First-principles data

Formula	Symmetry	System	Functional	Remark	Result
YCd2Ge2	P-3m1	on the lattice of YAl2Ge2	DFT-PBE	-	density of electronic states g(E) within roughly 0.2 eV on either side of the Fermi level 0.323 states/eV per atom; Drude ħω_p (rms average over x, y and z) 5.300 eV; free-carrier plasma energy in the ab plane 5.054 eV; intraband plasma frequency ωp (E ∥ c) 5.761 eV; directionally averaged resistivity–mean free path product 15.48 10⁻¹⁶ Ω m²; resistivity–mean free path product in the basal plane 16.42 10⁻¹⁶ Ω m²
hexagonal BaZrSe3	P63/mmc	under 2 GPa pressure	MACE-MPA-0 (machine-learned potential)	without LO-TO splitting	top zone-centre optical mode 247 1/cm
VHfS2Se2	-	sheet, biaxial strain ε∥ = +1%	DFT (LDA)	-	work function 5.84 eV
Sc4In3N7	C2/m	-	SevenNet-l3i5 (machine-learned potential)	-	G_VRH 100.4 GPa; Young's modulus (Voigt–Reuss–Hill average) 255.6 GPa; Poisson's ratio (Voigt–Reuss–Hill average) 0.272; polycrystalline P-wave velocity 7.288 km/s; transverse elastic wave velocity in the polycrystal 4.077 km/s; θD from the mean sound velocity 586.7 K